Simulation summary

cubic Y₄RhIn (space group F-43m, no. 216) by DFT (r2SCAN) => electron population outside the atomic regions per formula unit 0.14
orthorhombic Mo₂Ni₆Ir (space group Fmmm, no. 69) by DFT (r2SCAN) => EFG asymmetry parameter η at the Mo site 0.15, principal component of the electric field gradient at the iridium site -1.72 ×10²¹ V/m², EFG asymmetry parameter η at the Ir site 0.25
γ-dicalcium silicate (space group Pnma, no. 62) by DFT (r2SCAN) => average linear thermal expansion coefficient at 300 K 8.0 ×10⁻⁶ K⁻¹, mean coefficient of linear thermal expansion from 300 to 1000 K 9.4 ×10⁻⁶ K⁻¹, fully quasi-harmonic thermal expansion coefficient at 300 K 8.3 ×10⁻⁶ K⁻¹, mode-averaged Grüneisen parameter ⟨γ⟩ at T = 300 K 1.05, isochoric temperature derivative of pressure at 300 K 2.3 MPa/K, ΔVZP/V_static 0.79 % of volume; vs measured: Ca2SiO4 (β, P21/c): linear thermal expansion coefficient = 14.36 10⁻⁶/K (298 to 1273 K)
tetragonal LaCeCu₂O₂S₂ (space group P4mm, no. 99) by DFT (r2SCAN) => spin splitting between the valence band edges 1.27 eV, E_CBM(opposite spin) − E_CBM 0.32 eV
tetragonal Ti₂Pd₂Au₂InAl (space group P-4m2, no. 115) by DFT (r2SCAN) => principal component of the electric field gradient at the gold site 3.40 ×10²¹ V/m², EFG asymmetry parameter η at the Au site 0.21
Nd3Os4Ge13 (space group Pm-3n), 189Os Mössbauer spectrum by DFT (r2SCAN) => Os Mössbauer quadrupole coupling constant e²qQ 3.92 mm/s, principal component of the electric field gradient at the osmium site 5.51 ×10²¹ V/m², EFG asymmetry parameter η at the Os site 0.00
trigonal La₆Co₂Ir (space group P-31m, no. 162), 193Ir Mössbauer parameters by r2SCAN+rVV10 => Ir isomer shift relative to Ir metal 3.94 mm/s, Ir quadrupole splitting -0.71 mm/s, principal component of the electric field gradient at the iridium site -4.63 ×10²¹ V/m², EFG asymmetry parameter η at the Ir site 0.00
monoclinic Mg₈IrGa₂ (space group C2/m, no. 12) by DFT (r2SCAN) => principal component of the electric field gradient at the iridium site -11.1 ×10²¹ V/m², EFG asymmetry parameter η at the Ir site 0.17, absolute value of eQV_zz/h at the iridium nucleus 219 MHz, highest ν_NQR(Ir) 110 MHz
Sb (0001) deposited on TeO₂ (101) by r2SCAN+rVV10 => interlayer distance at the interface 2.91 Å
IrCu4Zn4 (space group I4/mmm) by DFT (r2SCAN) => principal component of the electric field gradient at the iridium site 7.99 ×10²¹ V/m², EFG asymmetry parameter η at the Ir site 0.00, absolute value of eQV_zz/h at the iridium nucleus 158 MHz, highest ν_NQR(Ir) 78.8 MHz
rhombohedral Cu₂Cr₃AsS₈ (space group R-3m, no. 166) by r2SCAN + spin-orbit coupling => orbital contribution to the Cr magnetic moment with spins oriented along the c axis -0.016 μ_B, orbital moment μL of Cr for spins parallel to the a axis -0.017 μ_B
tetragonal Rb₂SrOs₂O₇ (space group I4/mmm, no. 139), 189Os Mössbauer parameters by DFT (r2SCAN) => Os Mössbauer quadrupole coupling constant e²qQ -15.62 mm/s, principal component of the electric field gradient at the osmium site -21.9 ×10²¹ V/m², EFG asymmetry parameter η at the Os site 0.00
tetragonal ordered Sr₀.₅Ca₀.₅O (space group I4₁/amd, no. 141), Caᵢ, growth conditions giving the lowest defect formation energy by r2SCAN with HSE06 band edges (remark: further charges may be stable) => energy of formation for net charge +2 with the electron chemical potential at the VBM -2.48 eV
hexagonal CoPt₃ (space group P6₃/mmc, no. 194) by r2SCAN + spin-orbit coupling => orbital contribution to the Co magnetic moment with spins oriented along the c axis 0.021 μ_B, orbital contribution to the Pt magnetic moment with spins oriented along the c axis 0.076 μ_B, orbital moment μL of Co for spins parallel to the a axis 0.040 μ_B
Sc3Ir3Ge2Si (space group P-62m) by DFT (r2SCAN) => absolute value of eQV_zz/h at the iridium nucleus 202 MHz, highest ν_NQR(Ir) 101 MHz
tetragonal HfPt₅Au₂ (space group I4/mmm, no. 139) by DFT (r2SCAN) => principal component of the electric field gradient at the gold site 2.37 ×10²¹ V/m², EFG asymmetry parameter η at the Au site 0.00
tetragonal TmNi₂Ge₂ (space group I4/mmm, no. 139) by DFT (r2SCAN) => energy width ΔE of the hyperbolic window 0.00 eV
tetragonal FePt₆Zn (space group P4/mmm, no. 123) by r2SCAN + spin-orbit coupling => anisotropy constant K 1.56 MJ/m³, MAE 1.1 meV per magnetic atom, anisotropy field 8.3 T, magnetic hardness parameter 2.97, theoretical (BH)_max 44 kJ/m³
monoclinic SrHfGe₂O₇ (space group C2, no. 5) by DFT (r2SCAN) => root-mean-square displacement of germanium atoms along a at 298 K 0.065 Å, RMS atomic displacement (Ge, b axis, 298 K) 0.069 Å, √⟨u_c²⟩ of Ge at 298 K 0.064 Å, root-mean-square displacement of oxygen atoms along a at 298 K 0.093 Å, RMS atomic displacement (O, b axis, 298 K) 0.089 Å, √⟨u_c²⟩ of O at 298 K 0.097 Å
monoclinic SrCu₂GeS₄ (space group C2, no. 5) by DFT (r2SCAN) => root-mean-square displacement of germanium atoms along a at 298 K 0.092 Å, RMS atomic displacement (Ge, b axis, 298 K) 0.089 Å, √⟨u_c²⟩ of Ge at 298 K 0.099 Å, root-mean-square displacement of sulfur atoms along a at 298 K 0.104 Å, RMS atomic displacement (S, b axis, 298 K) 0.101 Å, √⟨u_c²⟩ of S at 298 K 0.107 Å
triclinic ZnTaO₃F (space group P-1, no. 2), v_O, lattice site 2i, frac. coords [0.24, 0.31, 0.5] by DD-RSH-CAM (remark: further charges may be stable) => (−/2−) defect level below the bottom of the conduction band 0.68 eV
monoclinic TaNb₄Pt (space group P2₁/m, no. 11) by DFT (r2SCAN) => EFG asymmetry parameter η at the Ta site 0.28, principal component of the electric field gradient at the platinum site 3.61 ×10²¹ V/m², EFG asymmetry parameter η at the Pt site 0.28
trigonal Ac₃NiAl₂O₉ (space group P-3m1, no. 164) by DFT (r2SCAN) => spin wave stiffness D 476 meV Å², exchange stiffness constant Aex 1.1 pJ/m
monoclinic NiPd₄Pt (space group C2/m, no. 12) by DFT (r2SCAN) => average QTAIM atomic volume of Ni 10.7 Å3, average QTAIM atomic volume of Pd 14.8 Å3, average QTAIM atomic volume of Pt 16.9 Å3